DD-PBE0 on HSE06 geometries gives silver substituting for titanium (Ag_Ti) in tetragonal strontium titanium trioxide (charge -1, spin 1, about C1 symmetry, nucleus: O with 1 Ti at 1.88 Å, 1 Ag at 2.08 Å and 4 Sr at 2.59 to 2.92 Å, 2.08 Å from the atom with the most spin, mean of 3 alike) (remark: some of the distortion may be the host's own) a ¹⁷O A_iso of -37.4 MHz, a ¹⁷O dipolar hyperfine coupling T (A∥ = a_iso + 2T) of -14.5 MHz, a ¹⁷O NQCC of -4.69 MHz and a local spin population from Voronoi analysis of 0.171 electrons. rev-vdW-DF2 gives the band of the bend of OH bonded to Ga (mixed with the bend of OH bonded to two Zn; one mode per cell) at the reacting site after the step O-H* + O-ZnEt* → (O)2Zn* + C2H6 (earlier: ZnEt2 binds at O-H and loses Et as C2H6) on a-InGaZnO4 surface at a coverage of 6.9 OH/nm² (cell area 1.2 nm²) (remark: such values missed their lab check in r2SCAN+rVV10; one small patch, and a learned potential made the glass; the product may have lower forms) a harmonic frequency of 825 cm-1. RPBE gives diffusion of the pair of substitutional P and a vacancy on Ni sites along the (110) twin boundary in MnP-type NiSi (remark: not checked against measurements; the defect's lowest form includes an antisite, and might come apart) a segregation energy referenced to the identical defect in bulk NiSi (negative values favor segregation) of -0.77 eV. r²SCAN+rVV10 on r²SCAN geometries gives an extra Rh atom in borosilicate glass with four B to 15 Si (charge +3, Fermi level at mid-gap, mean over cells' lowest sites) (remark: not checked against measurements; the glass is a bond-switching model) an E_sol (ref. bulk Rh) of 10.86 eV and a solution energy relative to an isolated Rh atom of 5.07 eV. r²SCAN+rVV10 gives initially bare Cu2O(111), after adsorbing 0.8 HCl per nm² (1.24 nm² cell) (remark: a rebuilt layer, which a real surface needn't reach; its electronic state is in doubt) a shift of the vacuum level from the unmodified surface, relative to the potential deep in the slab of 0.02 eV. r²SCAN ΔSCF on r²SCAN+rVV10 geometries predicts that a W atom (bonded to 4 N, and to O of the surface) of intact adsorbed W(NtBu)2(NMe2)2 on hydroxylated monoclinic HfO2(-111), with 2.3 terminal OH and 2.3 bridging OH per nm² (coverage 0.57 per nm²) (remark: its lab check passed, but had no case like this; its calibration, in a metal, may not carry over; at best metastable, as a reacted form is lower; less sure for a transition metal in a compound) has a binding energy Eb of the tungsten 4f7/2 level with respect to the vacuum level of the surface without adsorbates (calibrated to one measured line) of 38.49 eV. r2SCAN meta-GGA predicts that La-doped Σ3 (111)[1-10] symmetric tilt grain boundary in bcc Mo (area per solute atom of 0.69 nm²) (remark: not checked against measurements) has a surface segregation energy from a substitutional site in bulk Mo, solute left at its as-cleaved site (negative if bound) of -3.26 eV. r²SCAN+rVV10 predicts that Cl/diamond(100), coverage 19.8 Cl nm⁻², adsorbed on the clean 2×1 reconstruction with symmetric dimers (1.01 nm² surface cell) (remark: a rebuilt layer, which a real surface needn't reach; r2SCAN+rVV10's magnetism here may be an artefact; this method missed its lab check on level shifts) has a HOMO level of the slab's upper half relative to vacuum of -5.27 eV and a conduction band minimum of the slab's upper half relative to vacuum of -4.47 eV. r2SCAN meta-GGA predicts that Si at the Σ5 (210)[001] symmetric tilt grain boundary in fcc Al (1.12 solute atoms per nm²) (remark: this method missed its lab check) has a segregation energy at the most stable site, relative to the most stable site in bulk Al (negative = bound) of -0.34 eV. r²SCAN+rVV10 predicts that SiF4 adsorbed on bare β-Ga2O3(010) (coverage 0.73 per nm², intact) (remark: the surface is metastable, as it has a lower form; at best metastable, as a reacted form is lower in r2SCAN+rVV10) has a Bader net charge on the adsorbed molecule or its fragments of 0.01 e and an adsorption-induced vacuum level shift of 0.84 eV. RPBE//rev-vdW-DF2 gives the reaction Ti(N(CH3)2)2Cl2* + H* → Ti(N(CH3)2)Cl2* + HN(CH3)2* on Si/Ti-terminated C54-TiSi2(131) (axes a < b < c) an E_act vs. separately adsorbed reactants of 1.08 eV. r2SCAN meta-GGA gives Y diffusion along the Σ11 (113)[1-10] symmetric tilt grain boundary in fcc Ir (remark: this method missed its lab check) an energy of the segregated solute minus that at its most stable site in bulk Ir of -1.31 eV.